Computed values

Calculations on a Zn atom (bonded to 4 O at 1.95 to 2.00 Å) (the higher in coupling of 2 such) in amorphous In-Zn-O with In:Zn = 1:1 (melt-quench model no. 7, without defects) with r2SCAN with semicore states (remark: such values missed their lab check; a learned potential made the glass) yield a quadrupole coupling C_Q of ⁶⁷Zn of 18.1 MHz.

Calculations on interstitial Ru in NiSi2 (Fm-3m) with r2SCAN (remark: not checked against measurements; it pushes an atom of Ni off its site) yield a solution energy (against bulk Ru) of 0.19 eV.

Calculations on an O atom (bonded to 3 In at 2.08 to 2.18 Å) in amorphous In-Zn oxide (In:Zn = 2:1) (defect-free, quenched sample 4) with LAK on r2SCAN geometries (remark: such values missed their lab check; a learned potential made the glass) yield a quadrupole coupling C_Q of ¹⁷O of 4.25 MHz.

Calculations on a Ga atom (bonded to 3 O at 1.92 to 1.99 Å and 1 Hf at 3.13 Å; 1.5 Å from the defect's centre; 0.5 Å into the amorphous InGaZn4O7 from the interface) at an O vacancy (charge 0; 0.6 Å into the amorphous InGaZn4O7 from the interface) in a stack of a-HfO2 on a-InGaZn4O7 with HSE06 (remark: one small model of the interface) yield an intrinsic-atomic-orbital (IAO) charge of Ga (ground state) of 0.23 e.

Calculations on an In atom (with a share of the trapped electrons; neighbours O at 2.07, 2.07, 2.23 and 2.47 Å; nearest metal In at 2.84 Å; 1.63 Å from the defect) at an O vacancy with one H 2.1 Å away (charge -1; as H on metal; the missing O was bonded to 3 In; the metals nearest to the vacant site are In at 1.6 Å, In at 1.8 Å, In at 2.1 Å, In at 3.6 Å and In at 3.8 Å) in amorphous In2O3 with r2SCAN (remark: a learned potential made the glass; it may ionize in a larger cell; metals trap two of the electrons, and in HSE06 such forms are almost never as stable as charge +1) yield a gain of s electrons in the atom's sphere (relative to the same atom without the defect) of 0.08.

With HSE06, we obtain for Y on Hf's site next to a vacancy of O in HfO2 (Pca21) (in its lowest form at each charge) (remark: not checked against measurements) a transition level above valence band (+1/0) of 3.89 eV, a pressure coefficient of the transition level's height above the valence band (+1/0) of -7 meV/GPa and a pressure coefficient of the transition level's depth below the conduction band (+1/0) of 16 meV/GPa.

Calculations on a Zn atom (neighbours O at 1.92, 1.94, 1.96 and 2.10 Å; nearest metal Zn at 3.05 Å; 1.87 Å from the defect) at an O vacancy (charge +2; the missing O was bonded to 1 In, 1 Ga and 2 Zn; nearest metals Zn at 1.9 Å, Zn at 2.2 Å, Ga at 2.4 Å, In at 2.6 Å and Zn at 3.1 Å) in amorphous InGaZnO_x (In/Ga/Zn molar ratio 5/1/6) with r2SCAN (remark: not checked against measurements; a learned potential made the glass; without the cell's charged background, about 0.2 eV higher per unit of positive charge; with the core hole its sign may differ) yield an initial-state Zn 1s binding-energy shift (relative to its element's mean in the defect-free film) of 0.27 eV and an initial-state Zn 1s binding-energy shift (relative to the same atom without the defect) of 0.40 eV.

With r2SCAN (VASP), we obtain for Ni solute atom at an Al lattice site, coherent TB on (111), in ScAl3 (#221) (mirror-related twin domains) (remark: not checked against measurements) a segregation energy (on the site nearest the fault plane, negative if bound) of -0.170 eV and a change in the fault energy per 1% of sites (of the Al sites, estimated for a dilute random solution) of 0.4 mJ/m².

Calculations on the reaction in water in which HO2⁻ retains its O–O bond while cleaving the Si–O bond of a Si(OSiH3)2(OH)-OH cluster used to model SiO2 (3 additional explicit water molecules, 1 M etchant, associative mechanism) with LC-ωPBE-D3(BJ)/SMD//B3LYP-D4 (remark: this method missed its lab check) yield a Gibbs energy of the reactant complex relative to the separated reactants (25 °C) of -17.4 kJ/mol, a Gibbs energy of the first transition state relative to the separated reactants (Si-O forms, 25 °C) of 35.8 kJ/mol, a Gibbs energy of the first intermediate relative to the separated reactants (adduct, 25 °C) of 10.3 kJ/mol, a Gibbs energy of the second intermediate relative to the separated reactants (adduct, 25 °C) of 45.6 kJ/mol, a Gibbs energy of the third transition state relative to the separated reactants (Si-O breaks, 25 °C) of 52.2 kJ/mol and a Gibbs energy of the product complex relative to the separated reactants (25 °C) of -1.2 kJ/mol.

With HISS, we obtain for a vacant O site in tetragonal rutile SnO2 (net spin moment: 0 μB for charge +2, 1 μB for charge +1) (remark: from an extrapolated curve; such values missed their lab check) a relaxation energy (charge +1, from the geometry of charge +2) of 0.95 eV and a Huang Rhys factor (charge +1, from the geometry of charge +2) of 30.

With r2SCAN+rVV10, we obtain for w-ZnO:Be with Be at 25% of cation sites (uniform switching path through layered-hexagonal, (0001) film, ε_biax = -3%, one quasirandom Zn36Be12O48 cell) (remark: not checked against measurements) an energy of the reversed state relative to the start, with the dopants left in place of -3.5 meV per formula unit and a spontaneous polarization (half the charge switched along c) of 104.5 μC/cm².

Calculations on Ga_Cu in a-Cu50Zr50 (averaged over sites) with PBEsol on r2SCAN geometries (remark: not checked against measurements; a learned potential made the glass) yield a substitution energy (against bulk Ga and bulk Cu) of -0.79 eV.

With rev-vdW-DF2, we obtain for CH3CH(CH3)NH2* on Al/Cu-terminated η2-CuAl(001), Miller indices in the b < c < a setting a shortest bond from adsorbate N to surface Al of 2.06 Å, a C-C bond length within the adsorbate of 1.52 Å and a C-N bond length within the adsorbate of 1.50 Å.

Calculations on a Ga atom (bonded to 4 O; 3.39 Å from the defect) at interstitial H (charge -1; as a hydroxyl; nearest metals Ga at 2.4 Å, Ga at 2.5 Å, Ga at 2.6 Å, Ga at 2.8 Å and Zn at 3.0 Å) in amorphous Ga-Zn-O with Ga:Zn = 2:1 with r2SCAN (remark: such values missed their lab check; a learned potential made the glass; metals trap two of the electrons; includes a lasting rearrangement of the glass) yield a quadrupole coupling C_Q of ⁷¹Ga of 11.8 MHz and a field-gradient asymmetry η of 0.58.

Calculations on a neutral S atom on Si's site in clean Si(001)-(2×1) surface, εxx = εyy = +1.5% (surface supercell of 2.44 nm²) with r2SCAN+rVV10 (remark: this method missed its lab check; includes a rearrangement of the surface; its electronic state is in doubt; may include the trapping of the dopant's carrier; the reference's carrier lies at the surface, so it depends on that one's depth) yield a segregation energy from the ninth atomic layer to the second atomic layer (negative if favourable) of -1.12 eV, a segregation energy from the ninth atomic layer to the third atomic layer (between the dimer rows) (negative if favourable) of -0.23 eV and a segregation energy from the ninth atomic layer to the fourth atomic layer (under a dimer row) (negative if favourable) of -2.03 eV.

With PBEsol on r2SCAN geometries, we obtain for an extra Rh atom in amorphous Si4O5N2 (mean over cells' lowest sites) (remark: not checked against measurements; a learned potential made the glass; an electronic state is unsure; inside a band) a transition level above valence band (+3/+2) of -1.35 eV.